Calculated properties

1. clean Cu(111) vs. methylated amorphous SiO₂ as a proxy for SiOCH, with Si-CH₃ and OH densities of 2.8 and 1.4 nm⁻², initial uptake of (ethylcyclopentadienyl)(pyrrolyl)ruthenium after the inhibitor (dimethylamino)trimethylsilane (100 Pa; a full layer wherever it stays), precursor at 10 Pa: transition-state theory on r2SCAN+rVV10 (no better than guessing on published processes) (remark: this method missed its lab check on sticking probabilities; first steps on ideal surfaces, not a film's selectivity; one patch of a glass that a learned potential made; the limits are for a further step that takes 1 s or no time; the slab may have a lower form; this approach missed its lab check on selectivity; uptake on Cu(111) may be too high; uptake on SiOCH is rough) lower limit of log10 of the uptake-rate ratio Cu(111)/SiOCH at 250 °C 12.3, orders of magnitude by which uptake on Cu(111) is faster than on SiOCH at 250 °C, upper limit 15.2